GaIn₂Sb₃ [Imm2, #44] / DFT (PBEsol) / E_f: -0.08 eV atom⁻¹
GeS, 2D form / PET-OMAD-S (machine-learned potential) (remark: doubtful: it relaxed to a cell whose proportions differ from the given one's by over 8%) / in-plane ⟨Y2D⟩: 31.55 N/m
PtNiGeSi [Pmn21] / DFT (PBE) / average DOS within approximately ±0.2 eV of the Fermi level: 0.285 states/eV per atom
AlB₃N₄ [Pmm2, #25], under 3 GPa pressure / GFN1-xTB (tight binding) (remark: doubtful) / hole eff. mass (directional harmonic avg.): 1.984 m₀